DFT results

| formula | symmetry | system | functional | remark | lowest stable charge state q [e] |
|---|---|---|---|---|---|
| α-silicon nitride | P31c, No. 159 | Ta_i | HSE06 | a lower state may be missing; a charge may not be stable; a further charge may be stable; the carriers may be the host's own; this method missed its lab check | -5 |